DFT results

| crystal | space group | case | theory | remark | result | observed |
|---|---|---|---|---|---|---|
| YSc<sub>4</sub>N<sub>5</sub> | C2/m | (010) biaxial strain, ε = -1.5% | GGA-PBE | - | d<sub>max</sub> from Y to its first coordination shell 2.352 Å; strain perpendicular to the (010) plane 0.733 % | - |
| Pb2InNbO6 | P4/mmm | - | DFT-LDA | - | E<sub>form</sub> -2.06 eV atom⁻¹ | - |
| InGa<sub>3</sub>Al<sub>2</sub>P<sub>6</sub> | Cm | - | GFN1-xTB (tight binding) | - | isotropic shear modulus μ (Hill approximation) 36.23 GPa; E<sub>VRH</sub> 92.77 GPa; Poisson's ratio ν<sub>H</sub> in the Hill approximation 0.280; estimated Vickers hardness (empirical correlation) 5.471 GPa; v<sub>L</sub> (polycrystal) 5.857 km/s; transverse acoustic velocity v<sub>T</sub> in polycrystalline form 3.236 km/s | - |
| ordered BaHf<sub>0.5</sub>Ti<sub>0.5</sub>O<sub>3</sub> | Pmm2 | - | HSE | - | calculated E<sub>g</sub> 3.94 eV | BaHf0.5Ti0.5O3 (alloy, amorphous): optical gap 4.6 eV (film, spectroscopic ellipsometry) |
| Sn2SSe | Amm2 | -3% biaxial strain in the (001) plane, other dimensions held | TASK | doubtful: the gap is so narrow that the bands may be crossed or inverted | calculated E<sub>g</sub> 0.11 eV | - |
| ordered AlP<sub>0.5</sub>As<sub>0.5</sub> | R3m | - | AM05 | - | effective mass of electrons 0.32 m_0 | - |
| ordered NbAs<sub>0.25</sub>P<sub>0.75</sub> | C2 | - | PET-OMat-S (machine-learned potential) | - | bulk elastic modulus 178 GPa | - |
| zeta′-Au<sub>5</sub>Sn | - | (10-10) biaxial strain, ε<sub>∥</sub> = +1.6%, ε<sub>⊥</sub> = 0 | GGA-PBEsol | - | DOS within ~0.2 eV of E<sub>F</sub> 0.278 states/eV per atom; average in-plane stress (σ<sub>xx</sub> + σ<sub>yy</sub>)/2 (tensile > 0) 4.447 GPa | - |